W3NiB3 (space group Cmcm, No. 63); r2SCAN, from the Fermi surface; mean plasma frequency 4.20 eV
RbK3Nb3SbO12 (space group R-3m, No. 166); PBE0; calculated minimum direct band gap 5.76 eV; calculated band-gap energy (incl. SOC) 5.61 eV; calculated density 4.48 g/cm^3
KPb(CO3)F (space group P-6m2); r²SCAN; magnetic moment 0.00 μ_B/atom
NH2F7 (space group Cmm2, No. 35); HSE06; calculated E_gap 6.43 eV
Na3VO4 (space group P-43m); r²SCAN; ΔEf -2.30 eV per atom; vs experimental value: Na3VO4 (phase not stated): formation enthalpy = -420 kcal/mol (298 K)
HfOs3B (space group Pm-3m, No. 221); r²SCAN; E_compound − E_competing phases 123 meV/atom; DOS at EF 0.39 per eV per atom
KTlTe3 (space group Imm2, No. 44); r²SCAN; calculated density 5.76 g/cm^3; E_compound − E_competing phases 7 meV/atom; cohesive energy 2.49 eV per atom
Bi2S2IBr (space group P2/c, No. 13); HSE06+D3; ΔEf -0.47 eV per atom
ThIrSi (space group Pnma, No. 62); r²SCAN; calculated density 12.90 g/cm^3; E_compound − E_competing phases 106 meV/atom; cohesive energy 6.91 eV per atom; DOS at EF 0.40 per eV per atom
Sr3Ga2Si2 (space group Immm, No. 71); r²SCAN; ΔEf -0.59 eV per atom
ZnGa2Te4 (space group I-42m, No. 121); HSE06; calculated E_gap 1.29 eV; vs experimental value: ZnGa2Te4 (defect chalcopyrite, I-4): band gap = 1.35 eV (298 K)
Na3LiTi2O6 (space group C2/m, No. 12); the Bethe-Salpeter equation (on r2SCAN's bands); lowest singlet exciton binding energy from the Bethe–Salpeter equation 1.241 eV; energy of the first bright exciton relative to the lowest singlet exciton 122 meV; offset above S1 of the lowest singlet exciton that is not optically dark 122 meV; total oscillator strength f_tot of the first bright exciton 1.64 per nm³; oscillator strength of the first bright exciton along its strongest polarization direction 4.9 per nm³; exciton singlet–triplet splitting 79.4 meV